DFT results

Calculations on ZnBaB<sub>2</sub>O<sub>5</sub> in C2, No. 5 with DFT (r2SCAN) (remark: signs depend on the cell's orientation) yield a piezoelectric strain constant d34 of 8.2 pC/N and a piezoelectric strain constant d36 of -5.1 pC/N.
With DFT (r2SCAN), we obtain for Sn<sub>2</sub>Ru<sub>3</sub>Nb<sub>2</sub> in R3m, No. 160 (remark: signs depend on the cell's orientation) a piezoelectric strain constant d15 of 4.6 pC/N, a piezoelectric strain constant d22 of 7.6 pC/N, a piezoelectric strain constant d31 of 2.1 pC/N and a piezoelectric strain constant d33 of -3.8 pC/N.
With r2SCAN+U and HSE06, we obtain for Ti<sub>4</sub>Y<sub>3</sub>CaO<sub>12</sub> in P1, No. 1 (remark: signs depend on the cell's orientation) a piezoelectric strain constant d31 of 0.3 pC/N, a piezoelectric strain constant d32 of 0.3 pC/N, a piezoelectric strain constant d33 of -1.1 pC/N, a piezoelectric strain constant d34 of -2.9 pC/N, a piezoelectric strain constant d35 of -1.4 pC/N and a piezoelectric strain constant d36 of -1.0 pC/N.
Calculations on Sr<sub>3</sub>Ba<sub>3</sub>Sb<sub>4</sub>As<sub>2</sub> in P-62m, No. 189 with r2SCAN+rVV10 and r2SCAN (remark: signs depend on the cell's orientation) yield a piezoelectric strain constant d11 of -2.7 pC/N.
With r2SCAN+rVV10 and r2SCAN, we obtain for ordered In<sub>0.5</sub>Al<sub>0.5</sub>Sb in I-42d, No. 122 (remark: signs depend on the cell's orientation) a piezoelectric strain constant d14 of -2.0 pC/N and a piezoelectric strain constant d36 of -2.7 pC/N.
With r2SCAN+U and HSE06, we obtain for Fe<sub>2</sub>BaF<sub>8</sub> in C2, No. 5 (remark: signs depend on the cell's orientation) a piezoelectric strain constant d14 of -10.8 pC/N, a piezoelectric strain constant d16 of -6.3 pC/N, a piezoelectric strain constant d21 of 0.0 pC/N, a piezoelectric strain constant d22 of 3.0 pC/N, a piezoelectric strain constant d23 of -1.5 pC/N and a piezoelectric strain constant d25 of 1.1 pC/N.
Calculations on Cu<sub>3</sub>PSe<sub>2</sub>S<sub>2</sub> in Pmn2<sub>1</sub>, No. 31 with DFT (r2SCAN) (remark: signs depend on the cell's orientation) yield a piezoelectric strain constant d15 of -2.2 pC/N, a piezoelectric strain constant d24 of 1.1 pC/N, a piezoelectric strain constant d31 of 0.3 pC/N, a piezoelectric strain constant d32 of 1.1 pC/N and a piezoelectric strain constant d33 of -1.8 pC/N.
Calculations on BaMg3GeN4 in Cm with DFT (r2SCAN) (remark: signs depend on the cell's orientation) yield a piezoelectric strain constant d31 of 0.8 pC/N, a piezoelectric strain constant d32 of -2.6 pC/N, a piezoelectric strain constant d33 of -0.3 pC/N and a piezoelectric strain constant d35 of 3.5 pC/N.
With r2SCAN+rVV10 and r2SCAN, we obtain for CdAg<sub>2</sub>SiTe<sub>2</sub>Se<sub>2</sub> in C2, No. 5 (remark: signs depend on the cell's orientation) a piezoelectric strain constant d14 of -5.5 pC/N, a piezoelectric strain constant d16 of 9.0 pC/N, a piezoelectric strain constant d21 of 4.9 pC/N, a piezoelectric strain constant d22 of 0.7 pC/N, a piezoelectric strain constant d23 of -4.9 pC/N and a piezoelectric strain constant d25 of -5.6 pC/N.
With r2SCAN+U and HSE06, we obtain for Na$_{2}$CoGeO$_{4}$ in Pc, #7 (remark: signs depend on the cell's orientation) a piezoelectric strain constant d31 of -1.2 pC/N, a piezoelectric strain constant d32 of 1.1 pC/N, a piezoelectric strain constant d33 of 0.1 pC/N and a piezoelectric strain constant d35 of -6.9 pC/N.
With DFT (r2SCAN), we obtain for CuBaP in P-6m2, No. 187 (remark: signs depend on the cell's orientation) a piezoelectric strain constant d22 of -3.0 pC/N.
With r2SCAN+U and HSE06, we obtain for LaCr<sub>3</sub>B<sub>4</sub>O<sub>12</sub> in R32, No. 155 (remark: signs depend on the cell's orientation) a piezoelectric strain constant d11 of 7.1 pC/N and a piezoelectric strain constant d14 of -13.7 pC/N.